We ran the study of adsorption in HSE06 (starting from r²SCAN's structures) on the (0001) surface of SrCaZr2O6 [R-3] and found that its Ead of F using HSE06 is 1.55 eV.
When a (001)-oriented surface of SrBe4O5 [C2] is calculated with the study of adsorption in HSE06 (starting from r²SCAN's structures), the Ead of F using HSE06 is 1.95 eV.